Crystal & Symmetry & System & Functional & Remark & Result \\
\hline
Nb at a Σ = 13 (431)[-111] symmetric tilt GB in body-centred cubic Mo & - & Γ = 1/1.01 atoms/nm² & RPBE & the same calculation in r2SCAN missed its lab check & min E$_{seg}$ vs. substitutional solute in bulk Mo (E$_{seg}$ < 0: segregation favored) -0.26 eV \\
aluminium nitride (AlN) & P6$_{3}$mc & ordered substitutional alloy with Si occupying 1/8 of the N sites, hexagonal wurtzite, P3m1-symmetric Al$_{8}$N$_{7}$Si cell with no net charge, shear deformation in the (10-10)[-12-10] system, otherwise stress-free & HSE06 on r²SCAN geometries & not checked against measurements; earlier instabilities weren't tested & estimated ideal shear strength (ISS) at the peak strain from r2SCAN 13.0 GPa \\